Simulation summary

Q: What does ωB97M-V/SMD//B3LYP-D4 with 12 explicit outer waters plus a DLPNO-CCSD(T) correction found without them give for the aqueous ligand substitution [TaO(OH)<sub>3</sub>(H<sub>2</sub>O)<sub>2</sub>] + CH<sub>4</sub>N<sub>2</sub>O → [Ta(CH<sub>4</sub>N<sub>2</sub>O)(OH)<sub>5</sub>] + H<sub>2</sub>O (ligand, in any protonation state: urea) (remark: not checked against measurements, and ωB97M-V/SMD's mean absolute error on binding constants is 1.8 log units)?
A: The log10 of the equilibrium constant at 25 °C is -3.8.

Task: estimate the hybrid DFT (HSE06) result for the Ti<sub>Hf</sub>-F<sub>i</sub> complex in m-hafnium(IV) oxide (most stable geometry for each charge state) (remark: the pair may not be bound; not checked against measurements).
Answer: relaxation volume (charge -3, Fermi level at the valence band top) 6.4 Å³ and relaxation volume (charge -3, Fermi level at the conduction band bottom) 6.2 Å³

Q: What does PBE0-D3(BJ) on r2SCAN+rVV10 geometries give for the reaction Ti-O + H2O → Ti-OH + H-O of one molecule with one Ti-O bond in amorphous SrTiO3 (at one 1.76 Å bond picked for a low transition state, with the attacked Ti bonded to 5 O, and the leaving O to 1 Ti and 2 Sr at angles of 96° and 141° to the bond) (remark: a learned potential made the glass; the attacked bond doesn't fully break)?
A: The calculated gap of the cell at Γ (at the transition state) is 5.56 eV and the calculated gap of the cell at Γ (in the product) is 5.53 eV.

Task: estimate the harmonic transition-state theory on RPBE//rev-vdW-DF2 result for the reaction RhCl(PF3)2* → RhCl(PF3)* + PF3* on Rh(111) precovered with 5.1 C2H5 per nm² (1.57 nm² cell) (remark: may be too fast, as any rise to the separated fragments isn't counted; the reactant is unbound in this method, so this means little).
Answer: log10 of the forward rate constant in s⁻¹ (200 °C) 8.6, log10 of the forward rate constant in s⁻¹ (300 °C) 9.3 and log10 of the forward rate constant in s⁻¹ (400 °C) 9.8

Q: What does rev-vdW-DF2 give for the reaction Mo(CO)6* → Mo(CO)5* + CO* on Si-terminated tetragonal MoSi2(112) precovered with 15.7 Si per nm² (cell cross-section 1.65 nm^2) (remark: this method missed its lab check on clean surfaces' barriers; the surface itself rearranges; the layer rearranges into a lower form than its reference; the barrier may be far too high, as the path may not begin at the reactant's lowest pose; the search may have missed a lower arrangement of the layer; the layer is metastable; the barrier may be far too high, as the top wasn't joined to the reactant; no saddle, as the path falls straight to the products)?
A: The energy of the proposed path's top above the adsorbed reactant is 0.58 eV and the energy of the proposed path's top above the separately adsorbed products is 0.91 eV.

Task: estimate the rev-vdW-DF2 result for cyclo[CH(SiI)CHCHCHCH] on the Si termination of tetragonal WSi<sub>2</sub>(112).
Answer: net Bader charge on the adsorbate -2.30 e, work function change on adsorption (one adsorbate per 1.24 nm²) -0.20 eV and highest harmonic wavenumber of the adsorbate 2974 cm-1

Q: What does DFT (r2SCAN) give for an In atom (bonded to 6 O at 2.08 to 2.34 Å) (the lower in coupling of 2 such) in amorphous indium gallium oxide with an atomic In:Ga ratio of 3:1 (non-defective cell, melt-quench realization 4) (remark: such values missed their lab check, which had only other elements; a learned potential made the glass)?
A: The quadrupole coupling C_Q of ¹¹⁵In is -169 MHz and the field-gradient asymmetry η is 0.71.

Task: estimate the RPBE on r2SCAN+rVV10 geometries result for Ru adatom on freestanding N-doped divacancy graphene with 4 N atoms substituted at the vacancy edge (remark: the same calculation in r2SCAN+rVV10 missed its lab check).
Answer: binding energy (at its deepest site, against the free atom, positive if bound) 5.88 eV, energy relative to the free atom (at the transition state for passing through) -5.77 eV, energy relative to an adatom on the pristine sheet (at its deepest site) -4.96 eV and energy relative to an adatom on the pristine sheet (at the transition state for passing through) -4.85 eV

Task: estimate the HSE06-D3(BJ)//r2SCAN+rVV10 result for the etch step *Al + *OH + HF(g) + NH3(g) → *Al-F + H2O(g) + NH3(g) (HF turning OH into H2O, with NH3 as the proton's relay) on AlN(0001), with OH on three in four of the top Al atoms and H2O on the rest (1.00 nm² cell) (remark: not checked against measurements; a barrierless path may exist; a higher saddle may lie on the way; other bonds change too; the polar slab has an unscreened field; the saddle covers only a later part of the step; the saddle covers only part of the step; the surface is metastable, as it has a lower form).
Answer: reverse barrier (from the adsorbed products) 0.64 eV

Q: What does DFT (r2SCAN) give for a Ga atom (bonded to 5 O; 3.19 Å from the defect) at an O vacancy holding two H (charge 0; as two H on metals; the missing O was bonded to 2 In and 1 Ga; nearest metals Ga at 1.9 Å, In at 2.1 Å, In at 2.2 Å, Ga at 3.6 Å and In at 3.7 Å) in amorphous indium gallium oxide with an atomic In:Ga ratio of 1:1 (remark: not checked against measurements; a learned potential made the glass; with the core hole its sign may differ)?
A: The initial-state Ga 1s binding-energy shift (relative to its element's mean in the defect-free film) is -0.39 eV and the initial-state Ga 1s binding-energy shift (relative to the same atom without the defect) is -0.09 eV.

Q: What does r2SCAN+rVV10 give for tBuOH adsorbed on bare CoSi2(111), ending in a Si-Co-Si trilayer (molecular adsorbate, areal density 0.91 nm⁻²)?
A: The deformation energy of the surface is 0.06 eV, the deformation energy of the adsorbate is 0.15 eV, the interaction energy of the deformed adsorbate and surface is -1.16 eV and the nonlocal dispersion term of the adsorption energy is -0.37 eV.

Q: What does transition-state theory on rev-vdW-DF2//r2SCAN+rVV10 (no better than guessing on published processes) give for the initial uptake of tetrakis(dimethylamido)hafnium after the inhibitor (diethylamino)trimethylsilane (100 Pa; a full layer wherever it stays) on bare W(110) versus amorphous HfO2 with 6.7 OH per nm² (precursor at 10 Pa) (remark: this method missed its lab check on sticking probabilities; first steps on ideal surfaces, not a film's selectivity; one patch of a glass that a learned potential made; this approach missed its lab check on selectivity; uptake on W(110) may be too high)?
A: The log10 of the uptake rate on W(110) over that on HfO2 (150 °C) is -19.3, the log10 of the uptake rate on W(110) over that on HfO2 (250 °C) is -17.7 and the log10 of the uptake rate on W(110) over that on HfO2 (350 °C) is -16.4.

Q: What does a collision-limit estimate on ωB97M-V//PBE0-D3(BJ) give for the gas-phase reaction MoO2(Me-amd)2 → MoO(Me-amd)2 + O (Me-amd: N,N'-dimethylacetamidinato) (remark: not checked against measurements; unsure, as CCSD(T) disagrees)?
A: The log10 of an upper bound on the high-pressure rate constant in s⁻¹ (200 °C) is -34.7, the log10 of an upper bound on the high-pressure rate constant in s⁻¹ (300 °C) is -25.7 and the log10 of an upper bound on the high-pressure rate constant in s⁻¹ (400 °C) is -19.4.

Task: estimate the ωB97M-V//ωB97X-D3(BJ) result for the gas-phase dissociation RhMe3⁻ → RhMe2 + CH3⁻ (remark: not checked against measurements).
Answer: dissociation energy at 0 K 2.80 eV

Q: What does scalar-relativistic PBE0 give for a neutral In atom interacting with a neutral Lu atom in vacuum (lowest electronic state found, head-on collision, vs. center-of-mass energy) (remark: not checked against measurements)?
A: The distance of closest approach (at 1000 eV) is 0.727 Å and the distance of closest approach (at 3000 eV) is 0.536 Å.

Q: What does ωB97M-V//ωB97X-D3(BJ) give for PBr<sub>2</sub>⁻(g) → PBr(g) + Br⁻(g) (remark: not checked against measurements)?
A: The dissociation energy at 0 K is 1.28 eV.

Q: What does r2SCAN+rVV10 give for a single Ru adatom on monolayer MoS2 under 3% of biaxial tension (remark: this method missed its lab check on barriers)?
A: The hopping diffusion barrier in the easiest direction is 0.793 eV.

Q: What does DFT (r2SCAN) give for interstitial hydrogen in amorphous InGaZnO<sub>4</sub> quenched at 3 K/ps (realization no. 6 of the 168-atom cell, electron chemical potential at the CBM, atomic reference ½H<sub>2</sub>) (remark: a learned potential made the glass; not checked against measurements; the trap may ionise in a larger cell)?
A: The formation energy at the most stable site (charge -1, as a hydroxyl beside two trapped electrons) is 0.46 eV.

Task: estimate the transition-state theory on r2SCAN+rVV10 result for a single Mo adatom on the W(110) surface alloy with 25 at.% Cu in the outermost layer (remark: not checked against measurements; the added element's arrangement is assumed; the prefactor is assumed, and may be tenfold off).
Answer: rate per path of exchange with a surface atom (25 °C) 3.2e-07 s⁻¹, rate per path of exchange with a surface atom (100 °C) 0.0019 s⁻¹, rate per path of exchange with a surface atom (250 °C) 40 s⁻¹ and rate per path of exchange with a surface atom (400 °C) 9900 s⁻¹

Q: What does optB86b-vdW give for an antiparallel-stacked SnSe<sub>2</sub> bilayer (interlayer sliding, AbC AcB → AbC BaC) (biaxially strained by +2%, stacking written from the bottom layer up, anion sites capitalized) (remark: not checked against measurements)?
A: The lattice constant (fixed at the lone layer's with this strain) is 3.908 Å, the change in the electrostatic potential step (vacuum above minus below) is -73.5 mV, the switchable 2D polarization (half the magnitude of the change in the vertical dipole per area) is 0.325 pC/m, the 2D elastic constant C11 of one layer is 53.3 N/m and the 2D elastic constant C12 of one layer is 11.4 N/m.

Q: What does DFT (PBEsol) give for the tin impurity atom on the (100) facet of copper in Fm-3m, #225 (surface: vicinal (9 -1 1), unreconstructed, step direction: [011], terrace width: 11.4 Å, line density: 1 Sn per 7.6 Å of step, site: step edge, substituting Cu) (remark: converged only to about 0.04 eV)?
A: The change in the work function from the clean surface's is 0.01 eV.

Q: What does DFT (r2SCAN) give for defect complex of N_O and H near the interface of amorphous Al<sub>2</sub>O<sub>3</sub> on amorphous InGaZnO<sub>4</sub> (2.5 Å from interface 1 on the amorphous InGaZnO<sub>4</sub> side) (remark: one site in one model; includes a wider rearrangement of the stack; its depth differs with its charge; not checked against measurements)?
A: The binding energy (positive if bound) relative to interstitial H 4.7 Å into the amorphous InGaZnO4 (Fermi level at mid-gap of amorphous InGaZnO4) is -0.10 eV.

Task: estimate the dielectric-dependent range-separated hybrid r2SCAN result for isolated Ga adatom on an unsupported GaS monolayer (remark: such values missed their lab check).
Answer: transition level above valence band (+1/0) 3.04 eV, transition level below conduction band (+1/0) 1.26 eV, transition level relative to the vacuum level (+1/0) -4.30 eV, transition level above valence band (0/-1) 3.12 eV, transition level below conduction band (0/-1) 1.17 eV and transition level relative to the vacuum level (0/-1) -4.21 eV

Task: estimate the ωB97X-D3(BJ) result for the protonolysis reaction MoF<sub>6</sub>(g) + HI(g) → MoF<sub>5</sub>I(g) + HF(g).
Answer: Mo-I distance (new bond in the first product) 2.58 Å, Mo-I Mayer bond order (new bond in the first product) 1.40, Hirshfeld charge on the Mo in the first product 1.00 e, H-F distance (new bond in the second product) 0.93 Å and H-F Mayer bond order (new bond in the second product) 0.97

Q: What does HSE06-D3(BJ)//r2SCAN+rVV10 give for the reaction PH3(g) → PH2* + H* (dissociative adsorption) at the two atoms of one dimer (bare Si and bare Si) on clean Si(001)-(2×1) surface with a nearby Sb atom in the nearest equivalent top site without a bond to the reaction site (periodic surface cell, 2.36 nm²) (remark: not checked against measurements)?
A: The reaction energy (from the separated reactants to the product) is -2.50 eV.

Q: What does transition-state theory on HSE06-D3(BJ)//r2SCAN+rVV10 give for the reaction EtSH → SEt* + H* (by S-H scission, opening one of the surface's Si-N bonds; EtSH = ethanethiol) on amorphous Si3N4 with 4.3 NH2 and 4.3 NH per nm² (1.16 nm² cell, gas at 10 Pa) (remark: r2SCAN+rVV10 missed its lab check on sticking probabilities; its edge-sharing tetrahedra may be unusually reactive; one patch of a glass that a learned potential made; the product can fall back, so it assumes a further step that takes 1 s; the slab has a lower form; with estimated vibrations)?
A: The log10 of the net rate per site in s⁻¹, ignoring competing reactions (150 °C) is -7.6, the log10 of the net rate per site in s⁻¹, ignoring competing reactions (250 °C) is -8.8, the log10 of the net rate per site in s⁻¹, ignoring competing reactions (350 °C) is -9.6 and the log10 of the net rate per site in s⁻¹, ignoring competing reactions (450 °C) is -10.2.

Task: estimate the HSE06-D3(BJ)//r2SCAN+rVV10 with a ωB97M-V cluster correction result for the reaction BH3(g) → BH2* + H* (dissociative adsorption) at the two atoms of the upper terrace's last dimer (bare Si and bare Si) on otherwise hydrogen-terminated Si(001) 2x1 surface with rebonded SB-type steps (periodic surface cell, 4.73 nm²) (remark: not checked against measurements).
Answer: adsorption energy before reaction (negative if bound) -2.12 eV and reaction energy (from the separated reactants to the product) -2.16 eV

Task: estimate the DFT (PBEsol) result for RP-phase Sr<sub>3</sub>Ti<sub>2</sub>O<sub>7</sub> ((001) film at +3% biaxial strain, space group Cmc21, the ideal Ruddlesden-Popper cell's axes a ≤ b) (remark: not checked against measurements).
Answer: lattice constant a 4.003 Å, lattice constant b 4.003 Å, lattice constant c 19.781 Å, volume per formula unit 158.48 Å³ and mean bond angle at the anions that join octahedra 171.1 degrees

Task: estimate the r2SCAN+rVV10 result for the reaction 2 As (top layer) → As2(g) + a dimer vacancy (desorption of a group V dimer) at the two atoms of one dimer (bare As and bare As) on clean Si(001)-2×1 (2.36 nm² cell) (remark: its electronic state is in doubt).
Answer: zero-point correction to the reaction energy (to the separated products) -0.10 eV

Q: What does ωB97M-V//ωB97X-D3(BJ) give for the gas-phase oxidative addition Ru(tmm)(CO)2 + NH3 → RuH(NH2)(tmm)(CO)2 (tmm: trimethylenemethane) (remark: this method missed its lab check on activation energies)?
A: The activation enthalpy at 298 K (from separated reactants, singlet path) is 94.7 kJ/mol.

Task: estimate the HSE06 ΔSCF on r2SCAN+rVV10 geometries result for a C atom (bonded to O and Fe; the higher in binding energy of 2 such; one of 2 alike) of gaseous pentacarbonyliron (Fe(CO)5) (isolated gas-phase molecule).
Answer: core-level C 1s binding energy (from the vacuum level, calibrated to one measured line) 294.61 eV and core-level C 1s binding-energy shift (relative to C bonded to 4 H in gaseous CH4) 3.77 eV

Q: What does ωB97M-V//ωB97X-D3(BJ) give for the reaction SnF<sub>2</sub>Cl(g) → SnFCl(g) + F(g) (remark: not checked against measurements)?
A: The bond dissociation energy at 0 K is 2.74 eV.